DFT results

Formula & Theory & Remark & log10 k$_{des}$(200 °C) in s⁻¹ & log10 k$_{des}$(300 °C) in s⁻¹ & log10 k$_{des}$(400 °C) in s⁻¹ \\
\hline
Al(CH3)3 adsorbed on Al/Cu-terminated θ-CuAl2(101) & detailed balance with unit sticking on optB88-vdW//rev-vdW-DF2 & the same calculation in rev-vdW-DF2 missed its lab check on binding energies; some starts fell apart, so it may be short-lived & 8.4 & 9.9 & 10.9 \\
Al(CH$_{3}$)$_{3}$ on Al-terminated Ni$_{2}$Al$_{3}$(10$\bar{1}$1) & detailed balance with unit sticking on rev-vdW-DF2 & this method missed its lab check on binding energies; some starts fell apart, so it may be short-lived & 5.8 & 7.8 & 9.2 \\
CH$_{3}$ on the Al/Ru-terminated (110) surface of RuAl & detailed balance with unit sticking on optB88-vdW//rev-vdW-DF2 & the same calculation in rev-vdW-DF2 missed its lab check on binding energies & -4.8 & -1.1 & 1.5 \\
SiBr3I adsorbed on Si-terminated Mo5Si3(110) & detailed balance with unit sticking on optB88-vdW//rev-vdW-DF2 & the same calculation in rev-vdW-DF2 missed its lab check on binding energies & 8.7 & 10.0 & 11.0 \\